Simulation summary

| Crystal | Space group | Theory | Result |
|---|---|---|---|
| ZrTaN | P4/nmm | DFT (r2SCAN) | logarithmic mean energy of the phonons that couple in r2SCAN 22.9 meV; London penetration depth without defects in r2SCAN 46 nm; coherence length without defects in r2SCAN 279 nm; spread of the superconducting gap over the Fermi surface in r2SCAN 176 %; product of λ and the phonons' mean square energy in r2SCAN 564 meV² |
| CaNiGeN | P4/nmm | DFT (r2SCAN) | logarithmic mean energy of the phonons that couple in r2SCAN 21.5 meV; product of λ and the phonons' mean square energy in r2SCAN 256 meV² |